Simulation summary

We ran transition-state theory on HSE06-D3(BJ)//r2SCAN+rVV10 on the reaction O-[C3H9Si]* + TiBr4 → O-TiBr3* + [C3H9Si]Br at a full inhibitor layer of (dimethylamino)trimethylsilane (bound by SiMe3(NMe2) + H* → SiC3H9* + C2H7N; 2.8 per nm²) on amorphous SiO2 film surface with an areal OH density of 4.1/nm² (1.45 nm² cell, gas at 10 Pa) (remark: not checked against measurements; one patch of a glass that a learned potential made; the slab has a lower form; with estimated vibrations) and found that its Arrhenius activation energy of the surface reaction starting from the adsorbed state at 400 °C is 1.97 eV, its log10 of the surface reaction rate constant relative to the adsorbed state, k in s⁻¹, T = 400 °C is -2.6, its log10 of the back-reaction rate constant in s⁻¹ at 400 °C is 1.0 and its log10 of the reaction probability at 400 °C is -15.4.
We ran transition-state theory on rev-vdW-DF2//r2SCAN+rVV10 on the reaction MoOF4 → MoF4* + O* on bare cubic-phase TaN(100) with a distortion (1.54 nm² cell, gas at 10 Pa) (remark: this method missed its lab check on sticking probabilities; a lower path may exist; a structure isn't fully relaxed; its electronic state is in doubt; the ideal slab's distortion is peculiar to this cell) and found that its Arrhenius activation energy of the surface reaction starting from the adsorbed state at 250 °C is 1.35 eV, its log10 of the surface reaction rate constant relative to the adsorbed state, k in s⁻¹, T = 250 °C is 0.5 and its log10 of the reaction probability at 250 °C is 0.0.